According to r²SCAN, rhombohedral As1 Au3 Mg4 in R-3m has a C11 of 126 GPa, a C12 of 70.0 GPa, a C13 of 53.3 GPa, a C33 of 61.4 GPa, a C44 of 19.9 GPa and a C14 of -7.1 GPa.